DFT results

According to DFT (PBEsol), TeO2 [Ima2] (+3% shear strain between [001] and [100]) has a conduction-band effective mass of 0.45 m0.
At the DFT (PBEsol) level, B2 CoGa [Pm-3m] (+1.2% uniaxial strain along [001]) shows a density of states N(E) averaged over approximately E_F ± 0.2 eV of 0.664 states/eV per atom, an average electron speed at the Fermi level of 2.735 10⁵ m/s, an E_strain of 0.274 meV per atom and a uniaxial normal stress (compression negative) of 0.625 GPa.
At the PET-OMat-S (machine-learned potential) level, La1 P2 Pt2 Sr1 [P-3m1] shows a C44 of 32.26 GPa, a Poisson's ratio from the Hill-averaged bulk and shear moduli of 0.330, a v_L (polycrystal) of 4.035 km s⁻¹, an isotropic aggregate V_S of 2.033 km s⁻¹ and a Debye temperature from elastic constants of 242.7 K.
According to r2SCAN+D3(BJ), LiH3NI [P21] has a V/N of 15.6 A^3/atom.